DFT results

Crystal; System; Theory; Remark; Result
O vacancy with added N near the amorphous Al₂O₃/amorphous InGaZnO₄ interface; 0.7 Å into the a-InGaZnO₄ from interface 2; HISS; "one site in one model; the glass itself may hold the carrier; the same calculation in HSE06 missed its lab check"; "thermodynamic transition level ε(+1/0) relative to the valence band maximum of amorphous InGaZnO₄ 2.57 eV; thermodynamic transition level ε(0/-1) relative to the valence band maximum of amorphous InGaZnO₄ 2.91 eV"
an O vacancy near the interface of amorphous SiO2 on amorphous InGaZnO4 (model 2); 3.0 Å into the amorphous SiO2 from interface 2, at a site bonded to 2 Si; TASK; "one site in one model; a metastable level in HSE06; a nearby site is lower; a lower state of another sort isn't counted; the same calculation in HSE06 missed its lab check"; thermodynamic transition level ε(+1/0) relative to the valence band maximum of amorphous InGaZnO₄ 1.46 eV